We ran PET-OMat, by classical dynamics at 300 K on U3Ir4Ge4 (space group Immm) (temperature: 1200) and found that its linear thermal expansion coefficient at 300 K from molecular dynamics with a universal interatomic potential is 10.3 10⁻⁶/K.